DFT results

SnGeO4 (space group Cmmm), -1% biaxial strain in the (001) plane
functional: rigid-ion Morse (force field)
E_strained − E_unstrained: 3.242 meV atom⁻¹
mean in-plane stress (negative in compression): -4.949 GPa

Zn6S3SeTe2 (space group P3m1), +1.6% biaxial strain in (0001), no Poisson relaxation
functional: MACE-MPA-0+D3(BJ) (machine-learned potential)
E_strained − E_unstrained: 4.755 meV atom⁻¹
mean in-plane stress (negative in compression): 1.999 GPa

MgSnGe2Sb4 (space group Cm), [010] axis strained uniaxially by +1.5%
functional: PBE
remark: doubtful
E_strained − E_unstrained: 1.765 meV atom⁻¹

IrPtCo2Cu2 (space group P3m1), [0001] axis strained uniaxially by +0.5%
functional: SevenNet-l3i5 (machine-learned potential)
E_strained − E_unstrained: 0.260 meV atom⁻¹
uniaxial stress σ (positive in tension): 1.303 GPa

MoTe2, atomically thin sheet, under an in-plane biaxial strain of +1.2%
functional: Stillinger-Weber (force field)
E_strained − E_unstrained: 3.428 meV atom⁻¹
avg. in-plane σ2D (tension > 0): 1.211 N/m

zinc-blende MnN, (110) biaxial strain, ε = +2%
functional: r2SCAN
E_strained − E_unstrained: 6.773 meV atom⁻¹
mean in-plane stress (negative in compression): 5.582 GPa

ordered Cd0.5Zn0.5SiO3 (space group R3), +4.5% biaxial strain in (0001), no Poisson relaxation
functional: r2SCAN
E_strained − E_unstrained: 58.77 meV atom⁻¹
mean in-plane stress (negative in compression): 19.94 GPa

MgZn2O3 (space group P3m1), +3% biaxial strain in (10-10), no Poisson relaxation
functional: PBEsol
E_strained − E_unstrained: 18.08 meV atom⁻¹
mean in-plane stress (negative in compression): 7.971 GPa

In3PAsBi (space group Pm), (001) biaxial strain, ε = +0.8%
functional: SevenNet-0 (machine-learned potential)
E_strained − E_unstrained: 0.690 meV atom⁻¹
mean in-plane stress (negative in compression): 0.437 GPa

hexagonal NbSi2, [1-100] axis strained uniaxially by +1.5%
functional: PET-OMat-S (machine-learned potential)
E_strained − E_unstrained: 2.967 meV atom⁻¹
uniaxial stress σ (positive in tension): 4.155 GPa

Li3CuB4C4 (space group P2/m), +3% strain along the [001] axis, no transverse cell relaxation
functional: PBEsol
E_strained − E_unstrained: 3.161 meV atom⁻¹
uniaxial stress σ (positive in tension): 4.789 GPa

Cu2ZnSnSe4 (space group I-42m), (100) biaxial strain, ε = +0.5%
functional: PBEsol
E_strained − E_unstrained: 0.207 meV atom⁻¹
mean in-plane stress (negative in compression): 0.332 GPa

CaH2O2, atomically thin sheet, under an in-plane biaxial strain of -1.5%
functional: r2SCAN
E_strained − E_unstrained: 2.699 meV atom⁻¹
avg. in-plane σ2D (tension > 0): -1.041 N/m

TiVO4 (space group Cmmm), (010) biaxial strain, ε = +1%
functional: PET-OMat-S (machine-learned potential)
E_strained − E_unstrained: 3.394 meV atom⁻¹
mean in-plane stress (negative in compression): 5.030 GPa

In2AlAs2Sb (space group Imm2), [001] axis strained uniaxially by -1%
functional: PBEsol
E_strained − E_unstrained: 0.402 meV atom⁻¹
uniaxial stress σ (positive in tension): -0.453 GPa

calcite LuBO3, (0001) biaxial strain, ε = -1%
functional: CHGNet 0.3.0 (machine-learned potential)
E_strained − E_unstrained: 1.708 meV atom⁻¹
mean in-plane stress (negative in compression): -2.339 GPa